With PBEsol, we obtain for monoclinic Ge9Sn2Si (Cm, #8) an energy of mixing ΔE_mix (reference states: Ge3Si and Ge3Sn, both in space group Cm) of 4.625 meV/atom.